Simulation summary

- gas-phase abstraction pathway from GaF₃ + SiH₃ to GaF₂ + SiH₃F: ωB97X-D3(BJ) Hirshfeld charge on the Ga in the first product 0.60 e, Si-F distance (new bond in the second product) 1.61 Å, Si-F Mayer bond order (new bond in the second product) 1.06, Hirshfeld charge on the Si in the second product 0.43 e